PET-OMAD-S (machine-learned potential) gives RhZnSn [F4̄3m, #216] a lowest ω_opt(Γ) (< 0 if imaginary) of 152.6 1/cm. SevenNet-l3i5 (machine-learned potential) predicts that Ba2IrZnN [P4/mmm] has a bulk elastic modulus of 60 GPa. hybrid DFT (HSE06) gives ScGaAl₂N₄ [Cmmm, #65] (-0.75% uniaxial deformation along [100]) a calculated band gap of 3.49 eV. DFT (PBEsol) gives Sc5In3N8 [Pmmm] (remark: doubtful) a directionally averaged hole effective mass (harmonic mean) of 0.478 m_0. PET-OMat-S (machine-learned potential) gives MgZn₅O₆ [P3m1, #156] an average lattice thermal conductivity at 300 K of 28.00 W/m-K, a lattice thermal conductivity perpendicular to the c axis at 300 K of 29.80 W/m-K, a c-axis lattice thermal conductivity at 300 K of 24.39 W/m-K and a directionally averaged lattice thermal conductivity at 300 K without isotope scattering of 30.26 W/m-K. hybrid DFT (HSE06) predicts that dicobalt nitride [Pnnm, #58] ((001)-plane biaxial strain: +1.6%) has a lowest ω_opt(Γ) (< 0 if imaginary) of 65.19 1/cm. PET-OMAD-S (machine-learned potential) predicts that InAlPBi [P222₁, #17] has a bulk elastic modulus of 51 GPa. optB88-vdW gives cubic magnesium peroxide (under biaxial strain of -4.5% in the (001) plane, other dimensions fixed) a lowest ω_opt(Γ) (< 0 if imaginary) of 210.8 1/cm. HISS+SOC gives TaVB₄ [P6/mmm, #191] (2/2 superlattice) a volume of 8.2 Å³/atom. DFT (PBEsol) predicts that CsRbZn₂P₂ [P3̄m1, #164] has a formation energy per atom of -0.41 eV atom⁻¹. HSE03 predicts that NiGaSn [F-43m] has a near-Fermi-level density of states (DOS, window half-width ≈ 0.2 eV) of 0.271 states/eV per atom and an average band velocity magnitude at E_F of 12.08 10⁵ m/s. DFT (r2SCAN) predicts that ordered Cd₀.₇₅Zn₀.₂₅Te [Pm, #6] has an average electron effective mass of 0.10 m_0. DFT (r2SCAN) predicts that SrCa₂O₃ [P3̄m1, #164] has a unit-cell parameter a of 3.474 angstrom, a lattice parameter c of 8.535 angstrom, a volumetric mass density of 4.016 g/cc, a mean nearest-neighbour distance of 2.443 angstrom, a shortest Ca nearest-neighbour distance of 2.426 angstrom and a longest Ca bond length in the first coordination shell of 2.426 angstrom. r2SCAN+rVV10 predicts that CaGeBr₄ [C2/m, #12] has a volumetric mass density of 3.906 g/cc, a mean nearest-neighbour distance of 2.827 angstrom, a unit-cell parameter a of 14.42 angstrom, a b lattice parameter of 4.104 angstrom, a lattice parameter c of 7.143 angstrom and a conventional unit cell angle β of 119.6 °. MS-PBEl gives VTa₄TiC₆ [P3̄m1, #164] a formation energy per atom of -0.61 eV atom⁻¹. rev-vdW-DF2 predicts that D022-TiGa₃ [I4/mmm, #139] (remark: doubtful: it includes the strain energy of another functional's geometry) has a formation energy per atom of -0.36 eV atom⁻¹.